We ran r2SCAN+rVV10 on LiPbPuBr6 (space group P-31c) and found that its energy of formation is -1.56 eV/atom. When NbRhP2 (space group Pnma) is calculated with r2SCAN, the electrons per atom (filled shells, Nb 4d) is 4.4, the band centre from the Fermi level (filled shells, Nb 4d) is -3.09 eV, the electrons per atom (filled shells, Rh 4d) is 8.3, the band centre from the Fermi level (filled shells, Rh 4d) is -3.23 eV, the electrons per atom (filled shells, P 3p) is 3.4 and the band centre from the Fermi level (filled shells, P 3p) is -4.39 eV. When K3 Li1 O4 Pt1 (space group C2/c, monoclinic) is calculated with r2SCAN shifted to the HSE06 gap, the refractive index at 589 nm (along b) is 1.91, the refractive index at 589 nm (at 10° from c) is 2.01 and the refractive index at 589 nm (at 24° from a) is 2.47. When LaOBr (lanthanum oxybromide) (space group P4/nmm, tetragonal) is calculated with r2SCAN, the electron density of states mass is 0.92 m_e, the effective density of conduction states at 300 K is 2.2e+19 per cm³, the distance to the next conduction band is 0.48 eV, the hole mass is 1.6 m_e, the hole density of states mass is 3.2 m_e and the effective density of valence states at 300 K is 1.4e+20 per cm³. We ran r2SCAN on B6 Ni20 Ta3 (space group Fm-3m, cubic) and found that its electrons per atom (filled shells, Ta 5d) is 4.0, its band centre from the Fermi level (filled shells, Ta 5d) is -3.47 eV, its electrons per atom (filled shells, Ni 3d) is 8.8, its band centre from the Fermi level (filled shells, Ni 3d) is -2.39 eV, its electrons per atom (filled shells, B 2p) is 2.8 and its band centre from the Fermi level (filled shells, B 2p) is -4.84 eV. We ran r2SCAN+U on Na2ScPuO6 (space group R-3) and found that its volume is 12.7 Å³/atom. We ran r2SCAN+rVV10 on SrY5Se6 (space group C2/m) and found that its permittivity at 633 nm (ε1) is -3.7 and its permittivity at 633 nm (ε2) is 1.7. When Mg2 Ni1 Si1 (space group P6_3/mmc, hexagonal) is calculated with r2SCAN, the plasma frequency is 4.95 eV, the rms Fermi velocity is 6.25 ×10⁵ m/s, the resistivity times mean free path is 14.2 ×10⁻¹⁶ Ω m², the lowest plasma frequency is 3.42 eV, the highest plasma frequency is 5.56 eV and the resistivity times mean free path along best axis is 12.4 ×10⁻¹⁶ Ω m². When Ir6 Sc5 Ti1 (space group Immm, orthorhombic) is calculated with r2SCAN, the reflectance (450 nm) is 37 %, the reflectance (550 nm) is 46 %, the reflectance (633 nm) is 55 % and the reflectance (650 nm) is 57 %. When Mg5 Pt2 Sr1 (space group Immm, orthorhombic) is calculated with r2SCAN, the width of hyperbolic range is 0.00 eV and the mean interband ε2 from 800 to 2500 nm is 35. We ran r2SCAN on CaMg6In2 (space group P4/mmm) and found that its shear modulus is 13.1 GPa, its Young's modulus is 35.5 GPa, its Poisson ratio is 0.35, its density is 3.08 g/cm³, its hydrostatic bulk modulus is 39.4 GPa and its universal anisotropy index is 11. We ran r2SCAN on Gd1 Ge2 Mn2 (space group I4/mmm, tetragonal) and found that its unscreened plasma energy of free electrons is 2.31 eV, its lowest plasmon is 16.11 eV, its sunlight absorbed by an opaque piece is 53 %, its daylight through a 10 nm film is 26 % and its mean interband ε2 from 800 to 2500 nm is 20.